First-principles data

We ran LDA on a neutral vanadium-on-zirconium antisite defect in HfZrV$_4$ (No. 216) (24-atom cell) and found that its density of electronic states g(E) within roughly 0.4 eV on either side of the Fermi level is 1.868 states/eV per atom.
When Sr$_4$GaBi (001) (No. 15) (12.3 Å film) is calculated with r²SCAN (remark: doubtful: the gap is so narrow that the bands may be crossed or inverted), the calculated lowest direct band-gap energy E$_{dir}$ is 0.189 eV.